We ran PBEsol on the (11-20) face of CuGaS2 (P3m1, no. 156) (5.6 Å film) and found that its IP is 5.32 eV.
We ran r2SCAN+rVV10 on the (010) surface of CuSe2 (Pnnm) (18.7 Å film) (remark: doubtful: it includes the strain energy of another functional's geometry) and found that its surface energy per unit area is 0.44 J/m2.
When the O(i) (q = 0) defect in Mn5O8 (C2/m, no. 12) (26-atom cell) is calculated with PBE (remark: doubtful: this method may have relaxed the cell to another structure than the given one), the total spin magnetic moment of the cell is 2 Bohr magnetons and the largest single-site spin moment (m_max) is 3.605 Bohr magnetons.
We ran PBEsol on the (11-20) surface of GaAlN2 (P3m1) (6.3 Å film) and found that its IP is 5.91 eV.
We ran PBEsol on Pd3Ag2CuSn2 (Pmm2, no. 25) and found that its formation energy per atom is -0.27 eV/atom.
Experiment gives SiO2 (amorphous) an electron affinity of 0.9 eV (300 K, approximate). When the (0 0 1) face of moganite (SiO2) (3.4 Å film) is calculated with AM05, the EA is 3.52 eV.
When SnSi2Ge (P3m1, no. 156) is calculated with PBEsol (remark: doubtful), the average DOS within approximately ±0.4 eV of the Fermi level is 0.085 states/eV per atom.
When the Se(As) defect in CdAs2 (I4122, no. 98) (25% Se) is calculated with revPBE, the theoretical energy gap between occupied and unoccupied states is 0.000 eV.
When a freestanding sheet of Hf3ZrSe6S2 is calculated with PBE, the CBM effective mass is 0.34 m_e.
We ran r²SCAN on LaYTa2O8 (P1, no. 1) and found that its CBM effective mass is 1.26 m_e.
We ran r²SCAN on AlHf2NbO8 (I-4) and found that its formation energy per atom is -3.50 eV/atom.
We ran PBE+D3(BJ) on the (1 1 0) face of chalcopyrite CuTlSe2 (8.3 Å film) and found that its IP is 4.89 eV.